{"formula": "KLuF4 (potassium lutetium tetrafluoride)", "sg": "R-3m, no. 166", "xc": "PBEsol", "elastic constant C44 [GPa]": 30.26, "ν (Hill average)": 0.275, "longitudinal acoustic velocity (polycrystalline average) [km/s]": 4.327, "polycrystalline shear wave velocity [km/s]": 2.412, "Debye temperature from elastic constants [K]": 322.6}
{"formula": "NaCl-type magnesium telluride", "case": "(0 0 1) surface, 14.9 Å film", "xc": "PBE+D3", "E_vac − E_VBM [eV]": 4.94}
{"formula": "SnIrO4", "sg": "Cmmm, no. 65", "case": "(1 0 0) surface, 10.0 Å film", "xc": "PBE", "surface energy σ [J m-2]": 1.44}
{"formula": "InSi2VO8", "sg": "I-4m2, no. 119", "case": "neutral vanadium on the Si site (site 1 of 2), 36-atom cell", "xc": "PBE", "average outward displacement of the defect's nearest neighbors [Å]": 0.057, "maximum displacement of a host atom from its unrelaxed position [Å]": 0.084}